Simulation summary

Q: What does scalar-relativistic CCSD(T) give for an isolated neutral Li–Xe atom pair (lowest electronic state found, relative to the separate atoms) (remark: not checked against measurements; less sure, as one determinant describes the pair poorly)?
A: The interatomic potential at 0.1 Å is 10757.6 eV.

Q: What does scalar-relativistic PBE0 give for an isolated neutral Rb–Ba atom pair (lowest electronic state found, relative to the separate atoms) (remark: not checked against measurements)?
A: The interatomic potential at 0.35 Å is 8048.1 eV, the interatomic potential at 0.4 Å is 5508.6 eV, the interatomic potential at 0.45 Å is 3927.1 eV, the interatomic potential at 0.5 Å is 2907.8 eV, the interatomic potential at 0.6 Å is 1695.2 eV and the interatomic potential at 0.7 Å is 1005.7 eV.

Task: estimate the scalar-relativistic Hartree-Fock result for an isolated neutral Kr–Re atom pair (lowest electronic state found, relative to the separate atoms) (remark: not checked against measurements).
Answer: interatomic potential at 0.35 Å 9194.4 eV, interatomic potential at 0.4 Å 6308.7 eV, interatomic potential at 0.45 Å 4455.8 eV, interatomic potential at 0.5 Å 3184.5 eV, interatomic potential at 0.6 Å 1669.4 eV and interatomic potential at 0.7 Å 946.3 eV

Task: estimate the scalar-relativistic PBE0 result for an isolated neutral Cl–La atom pair (lowest electronic state found, relative to the separate atoms) (remark: not checked against measurements).
Answer: interatomic potential at 1.2 Å 76.27 eV, interatomic potential at 1.3 Å 50.44 eV, interatomic potential at 1.4 Å 33.11 eV, interatomic potential at 1.5 Å 21.02 eV, interatomic potential at 1.6 Å 12.55 eV and interatomic potential at 1.8 Å 2.498 eV

Q: What does scalar-relativistic Hartree-Fock give for an isolated neutral H–Ir atom pair (lowest electronic state found, relative to the separate atoms) (remark: not checked against measurements)?
A: The interatomic potential at 0.07 Å is 8347.3 eV, the interatomic potential at 0.1 Å is 4750.8 eV, the interatomic potential at 0.125 Å is 3248.6 eV, the interatomic potential at 0.15 Å is 2321.6 eV, the interatomic potential at 0.2 Å is 1287.9 eV and the interatomic potential at 0.25 Å is 783.7 eV.

Q: What does scalar-relativistic CCSD(T) give for an isolated pair of neutral Be and Co atoms (lowest electronic state found, relative to the separate atoms) (remark: not checked against measurements)?
A: The interatomic potential at 0.8 Å is 43.31 eV, the interatomic potential at 0.9 Å is 25.80 eV, the interatomic potential at 1 Å is 16.16 eV, the interatomic potential at 1.1 Å is 9.815 eV, the interatomic potential at 1.2 Å is 6.045 eV and the interatomic potential at 1.5 Å is 0.753 eV.

Task: estimate the scalar-relativistic LDA result for an isolated pair of neutral Cu and Ru atoms (lowest electronic state found, relative to the separate atoms) (remark: not checked against measurements).
Answer: interatomic potential at 0.7 Å 563.5 eV, interatomic potential at 0.8 Å 324.2 eV, interatomic potential at 0.9 Å 194.5 eV, interatomic potential at 1 Å 118.7 eV, interatomic potential at 1.1 Å 72.39 eV and interatomic potential at 1.2 Å 43.75 eV

Task: estimate the scalar-relativistic PBE0 result for an isolated pair of neutral Be and Hg atoms (lowest electronic state found, relative to the separate atoms) (remark: not checked against measurements).
Answer: interatomic potential at 1 Å 47.61 eV, interatomic potential at 1.1 Å 31.33 eV, interatomic potential at 1.2 Å 21.02 eV, interatomic potential at 1.3 Å 14.29 eV, interatomic potential at 1.4 Å 9.809 eV and interatomic potential at 1.5 Å 6.735 eV

Q: What does scalar-relativistic r2SCAN give for an isolated neutral Si–V atom pair (lowest electronic state found, relative to the separate atoms) (remark: not checked against measurements; r2SCAN's free V atom has a configuration that isn't the lowest in CCSD(T))?
A: The interatomic potential at 0.8 Å is 173.2 eV, the interatomic potential at 0.9 Å is 107.8 eV, the interatomic potential at 1 Å is 65.57 eV, the interatomic potential at 1.1 Å is 40.21 eV, the interatomic potential at 1.2 Å is 25.00 eV and the interatomic potential at 1.3 Å is 15.66 eV.

Task: estimate the scalar-relativistic MP2 result for an isolated neutral Zr–Sb atom pair (lowest electronic state found, relative to the separate atoms) (remark: not checked against measurements).
Answer: interatomic potential at 1.5 Å 33.60 eV, interatomic potential at 1.6 Å 22.58 eV, interatomic potential at 2 Å 1.804 eV, interatomic potential at 2.2 Å -1.140 eV and interatomic potential at 2.4 Å -2.144 eV

Task: estimate the scalar-relativistic ωB97M-V result for an isolated pair of neutral B and Pt atoms (lowest electronic state found, relative to the separate atoms) (remark: not checked against measurements).
Answer: interatomic potential at 0.2 Å 6190.3 eV, interatomic potential at 0.25 Å 3799.8 eV, interatomic potential at 0.3 Å 2492.9 eV, interatomic potential at 0.35 Å 1690.8 eV, interatomic potential at 0.4 Å 1175.5 eV and interatomic potential at 0.45 Å 838.9 eV

Task: estimate the scalar-relativistic Hartree-Fock result for an isolated pair of neutral Ge and Hg atoms (lowest electronic state found, relative to the separate atoms) (remark: not checked against measurements).
Answer: interatomic potential at 2.4 Å 0.375 eV

Task: estimate the scalar-relativistic CCSD(T) result for an isolated neutral Kr–Hg atom pair (lowest electronic state found, relative to the separate atoms) (remark: not checked against measurements).
Answer: interatomic potential at 3 Å 0.274 eV, interatomic potential at 3.25 Å 0.104 eV and interatomic potential at 3.5 Å 0.028 eV

Q: What does scalar-relativistic MP2 give for an isolated neutral N–Cr atom pair (lowest electronic state found, relative to the separate atoms) (remark: not checked against measurements)?
A: The interatomic potential at 0.8 Å is 56.95 eV, the interatomic potential at 0.9 Å is 29.83 eV, the interatomic potential at 1 Å is 14.80 eV, the interatomic potential at 1.1 Å is 6.017 eV, the interatomic potential at 1.2 Å is 0.736 eV and the interatomic potential at 1.3 Å is -2.053 eV.

Q: What does scalar-relativistic LDA give for an isolated neutral As–Y atom pair (lowest electronic state found, relative to the separate atoms) (remark: not checked against measurements)?
A: The interatomic potential at 2.2 Å is -3.684 eV.

Q: What does scalar-relativistic Hartree-Fock give for an isolated neutral Sr–Os atom pair (lowest electronic state found, relative to the separate atoms) (remark: not checked against measurements)?
A: The interatomic potential at 0.8 Å is 615.2 eV, the interatomic potential at 0.9 Å is 376.9 eV and the interatomic potential at 1 Å is 233.2 eV.